compound & symmetry & system & expt. & functional & remark & electron effective mass [m0] \\
\hline
zircon-type TmVO4 & - & uniaxially strained by +2% along [110], zero transverse strain & - & PBE & doubtful: the gap is so narrow that the bands may be inverted & 7.24 \\
Tl2Al2SSe3 & P3m1 & - & - & PBE+D3(BJ) & - & 0.10 \\
Sr3HfZr2O9 & P4/mmm & +1% uniaxial strain along [001] & - & rev-vdW-DF2 & - & 0.49 \\
Y3ScO6 & P3m1 & - & - & r2SCAN & - & 1.22 \\
K2S2O4ClF & Pm & - & - & LDA & doubtful: it relaxed to a cell whose proportions differ from the given one's by over 8% & 0.33 \\
rutile MgF2 & P42/mnm & uniaxially strained by +1.6% along [110], zero transverse strain & - & vdW-DF-C09 & - & 0.52 \\
In3AlN4 & Pm & - & - & PBE+D3 & doubtful: the gap is so narrow that the bands may be inverted & 0.06 \\
LuF3 & P-3m1 & (0001) biaxial strain, ε = -1.2% & - & PBE & - & 0.51 \\
Ga4I7 & R-3m & on the lattice of Ga4Br7 & - & LDA & - & 0.20 \\
10H-SiC & P3m1 & at 5 GPa & SiC (alpha, wurtzite, P63mc) at ambient pressure: electron mass = 0.6 m_e (300 K) & GFN1-xTB (tight binding) & - & 0.60 \\
K2ReCl3Br3 & R3m & - & - & r2SCAN & doubtful & 1.68 \\
YSc2AlN4 & I-4m2 & - & - & PBE & - & 0.25 \\